First-principles data

Calculations on gallium-site zinc (ZnGa) in GaTi2 in P6_3/mmc, No. 194 (1 in 12) with DFT-LDA yield a substitution energy of 1.0 eV.
With DFT (PBE), we obtain for the (11-20) facet of scandium aluminate (ScAlO3) in R3c, No. 161 (5.1 Å film) an electron affinity of 2.7 eV.
Calculations on nickel-site lithium (LiNi) in rutile-type nickel difluoride (1 in 8) with BLYP (remark: not the ground state) yield a net spin moment of the cell of 14.98 μB and a largest spin moment on one atom of 1.793 μB.
With LAK, we obtain for Bi4BrCl3S4 in Pm, No. 6 (remark: doubtful: it includes the strain energy of another functional's geometry) a formation energy of -0.8 eV per atom.
With DFT (PBE), we obtain for a neutral native phosphorus interstitial (P_i) in ordered Ga0.5Al0.5P in P-4m2, No. 115 (32-atom cell) (remark: doubtful) a net spin moment of the cell of 0.925 μB.
Calculations on the (110) surface of Li4CaN2 in I41/amd (4.0 Å film) with DFT (PBEsol) yield a surface energy of 1.6 J/m².
With DFT (PBE), we obtain for nickel-site cobalt (CoNi) in beta-nickel monoaluminide (1 in 16) a density of states within about 0.4 eV of the Fermi level of 0.465 states/eV per atom.
Calculations on alpha-MoO3 in Pnma with rev-vdW-DF2 yield a hole mass (harmonic mean over directions) of 1.665 m_e.